Calculated properties

## K₃SbTe₄ [I4̄3m]
PET-OMat-S (machine-learned potential) results
compression modulus: 9 GPa

## Hf₂MoPd [P4/mmm]
PET-MAD-S 1.6 (machine-learned potential) results
compression modulus: 139 GPa

## YNiAgZn [R3m]
GGA-PBEsol results
compression modulus: 90 GPa

## Sc₄GaAs₅ [Imm2]
GGA-PBEsol results
compression modulus: 59 GPa

## ordered Ge₂.₅Si₁.₅C₃ [Cm]
PET-MAD-S 1.6 (machine-learned potential) results
compression modulus: 154 GPa

## Au₃Ni₂In [P6̄m2]
GGA-PBEsol results
compression modulus: 159 GPa

## AlLaAgIn [F4̄3m]
GGA-PBEsol results
compression modulus: 68 GPa

## Ba₂SrNBi [P4/mmm]
GGA-PBEsol results
compression modulus: 42 GPa